Calculated properties

We ran r2SCAN on the Si–vacancy complex (SiHf–VO) in polar orthorhombic HfO$_{2}$ [No. 29] and found that its binding energy E$_{b}$ (energy released on pairing) for Si$_\text{Hf}^{0}$ + V$_\text{O}^{2+}$ → (Si$_\text{Hf}$–V$_\text{O}$)$^{2+}$ is 1.35 eV, its binding energy E$_{b}$ (energy released on pairing) for Si$_\text{Hf}^{0}$ + V$_\text{O}^{+}$ → (Si$_\text{Hf}$–V$_\text{O}$)$^{+}$ is 1.09 eV, its binding energy E$_{b}$ (energy released on pairing) for Si$_\text{Hf}^{0}$ + V$_\text{O}^{0}$ → (Si$_\text{Hf}$–V$_\text{O}$)$^{0}$ is 0.63 eV, its binding energy E$_{b}$ (energy released on pairing) for Si$_\text{Hf}^{-}$ + V$_\text{O}^{0}$ → (Si$_\text{Hf}$–V$_\text{O}$)$^{-}$ is 0.88 eV, its binding energy E$_{b}$ (energy released on pairing) for Si$_\text{Hf}^{2-}$ + V$_\text{O}^{0}$ → (Si$_\text{Hf}$–V$_\text{O}$)$^{2-}$ is 1.04 eV and its binding energy E$_{b}$ (energy released on pairing) for Si$_\text{Hf}^{2-}$ + V$_\text{O}^{-}$ → (Si$_\text{Hf}$–V$_\text{O}$)$^{3-}$ is 1.14 eV.